First-principles data

When Pt2FeGe [Fmmm] is calculated with DFT-r2SCAN, the unscreened plasma frequency is 2.70 eV, the r.m.s. Fermi speed is 3.68 ×10⁵ m/s, the interconnect figure of merit ρλ is 26.7 ×10⁻¹⁶ Ω m², the ωp,min is 2.46 eV, the ωp,max is 2.97 eV and the ρ × λ (best axis) is 21.4 ×10⁻¹⁶ Ω m².
We ran DFT-r2SCAN on AlRu5Si4 [P4/mmm, No. 123] and found that its unscreened plasma frequency is 5.30 eV, its r.m.s. Fermi speed is 9.06 ×10⁵ m/s, its interconnect figure of merit ρλ is 16.5 ×10⁻¹⁶ Ω m², its ωp,min is 4.48 eV, its ωp,max is 5.67 eV and its ρ × λ (best axis) is 14.6 ×10⁻¹⁶ Ω m².
We ran DFT-r2SCAN on Ga3Cu2Ca4 [C2/m, No. 12] and found that its unscreened plasma frequency is 3.43 eV, its r.m.s. Fermi speed is 4.61 ×10⁵ m/s, its interconnect figure of merit ρλ is 21.5 ×10⁻¹⁶ Ω m², its ωp,min is 2.88 eV, its ωp,max is 4.14 eV and its ρ × λ (best axis) is 16.7 ×10⁻¹⁶ Ω m².
When IrY6Te5 [C2/m, No. 12] is calculated with r2SCAN+rVV10, the unscreened plasma frequency is 1.32 eV, the r.m.s. Fermi speed is 2.06 ×10⁵ m/s, the interconnect figure of merit ρλ is 63.0 ×10⁻¹⁶ Ω m², the ωp,min is 1.18 eV, the ωp,max is 1.41 eV and the ρ × λ (best axis) is 53.5 ×10⁻¹⁶ Ω m².